First-principles data

formula	space group	case	method	result
Ge3Si	P-4m2, tetragonal	uniaxial [100] strain of -0.75%	PBE	E(ε) − E(0) 0.538 meV/atom; σ (uniaxial, tension positive) -0.971 GPa
InAlPAs	R3m	-1.5% biaxial strain in the (0001) plane, other dimensions held	AM05	directionally averaged hole effective mass (harmonic mean) 0.170 m0